{"formula": "α-cristobalite SiO2(101) with a single-silanol density of 4.9 nm⁻²", "case": "gain peak (mostly the O-H stretch of weakly hydrogen-bonded OH bonded to Si) in the infrared difference spectrum (after less before, reacting groups only, field normal to the surface, 20 cm-1 line width) of the step Zn-O-H* + Hf(NMe2)4 → Zn-O-Hf(NMe2)3* + HNMe2 (earlier: ZnMe2 binds at O-H and loses Me as CH4, then H2O replaces the grafted group's Me with OH, releasing CH4), lateral cell size 1.6 nm²", "xc": "r2SCAN+rVV10", "remark": "such values missed their lab check in r2SCAN+rVV10; the product may have lower forms", "band position (harmonic approximation) [1/cm]": 3627}